Simulation summary

Formula & System & Theory & Remark & log10 of the site-normalised net rate (s⁻¹) at 150 °C, parallel reactions not considered & log10 of the site-normalised net rate (s⁻¹) at 250 °C, parallel reactions not considered & log10 of the site-normalised net rate (s⁻¹) at 350 °C, parallel reactions not considered \\
\hline
bare (111) face of copper & reaction HfCp(NMe2)3 → Hf(C5H5)(NMe2)2* + NMe2* (HfCp(NMe2)3 = (cyclopentadienyl)tris(dimethylamido)hafnium) at a full inhibitor layer of pyridine (bound by pyridine → C5H4N* + ½ H2; 4.7 per nm²), 1.48 nm² supercell, gas pressure 10 Pa & transition-state theory on rev-vdW-DF2//r2SCAN+rVV10 & not checked against measurements; a surface atom is drawn up, over an unknown barrier; from a constrained structure, not a true saddle; the final products' energy is unknown; with estimated vibrations & -40.5 & -33.8 & -29.3 \\
a-Si$_3$N$_4$ with an areal density of 4.3 per nm² for NH$_2$ and 4.3 per nm² for NH & reaction Ru(dmbd)(CO)3 → RuC9H10O3(NH2)* (in which the surface's Si-N bond parts, with what it took from the surface in brackets; Ru(dmbd)(CO)3 = tricarbonyl(2,3-dimethylbutadiene)ruthenium) at a full inhibitor layer of acetic acid (bound by AcOH + NH2* → C2H3O2* + NH3; 4.3 per nm²), less one molecule per cell,, 1.16 nm² supercell, gas pressure 10 Pa & transition-state theory on HSE06-D3(BJ)//r2SCAN+rVV10 & not checked against measurements; an unconfirmed saddle; its edge-sharing tetrahedra may be unusually reactive; one patch of a glass that a learned potential made; the slab has a lower form; with estimated vibrations & -14.2 & -12.1 & -11.5 \\